Calculated properties

We ran r²SCAN on VBi6O12 (R-3) and found that its N(EF) with SOC is 0.44 per eV per atom.
We ran HSE on the Zn_W defect in tungstenite (tungsten disulfide) (P6_3/mmc) (remark: further charges may be stable) and found that its ZPL for capture of a valence-band hole (initial charge state -2) is 1.14 eV, its reorganisation energy λ for hole capture by a centre of charge -2 is 0.06 eV, its luminescence peak if a centre of charge -2 captures a hole radiatively is 1.08 eV and its free-to-bound emission linewidth at 300 K (hole capture in charge state -2) is 0.13 eV.
When the O_i defect in Zr3Ca2O8 (C2/m) is calculated with r2SCAN with HSE06 band edges, the (+2/+1) charge transition level above the VBM is 1.05 eV, the (+2/+1) charge transition level below the CBM is 4.34 eV, the (+1/0) charge transition level above the VBM is 1.13 eV, the (+1/0) charge transition level below the CBM is 4.27 eV, the (0/−1) charge transition level above the VBM is 2.82 eV and the (0/−1) charge transition level below the CBM is 2.58 eV.
When the B2 RuV (100) surface (terminated by a half layer of Ru over V) is calculated with r²SCAN, the sphere-integrated magnetisation of the outermost vanadium atoms is 1.14 μB.
We ran HSE on Al on Si's site next to interstitial Na in alpha-quartz SiO2 (P3221) (remark: the host may rearrange around Al_Si–Na_i(-2); some electrons of Al_Si–Na_i(-2) may be the host's own; the host may rearrange around Na_i(-1)) and found that its pair binding energy (Al_Si⁻¹ + Na_i⁻¹ → (Al_Si-Na_i)⁻², isolated defects minus complex) is -0.27 eV.
When the (101) surface of BaGa4 (I4/mmm) (ending in Ga over Ga and Ga and, on the other side, ending in Ba over Ga) is calculated with r²SCAN, the average surface energy is 0.86 J/m2 and the average tensile surface stress (τ11 + τ22)/2 is 1.2 N/m.
When the Pm_Sr defect in MoSr3O6 (P2_1/c) (Wyckoff 2a (0, 0, 0), at the chemical potential limit that most favors the defect) is calculated with r2SCAN with HSE06 band edges (remark: further charges may be stable), the defect formation energy E^f for a mid-gap Fermi level is -1.30 eV.
We ran r2SCAN with HSE06 band edges on the O_i defect in scheelite calcium tungstate (in the growth limit that most favours this defect) (remark: further charges may be stable) and found that its formation energy (charge +1, Fermi level at VBM) is 1.62 eV, its formation energy (charge 0, Fermi level at VBM) is 2.74 eV, its formation energy (charge -1, Fermi level at VBM) is 5.48 eV and its formation energy (charge -2, Fermi level at VBM) is 8.67 eV.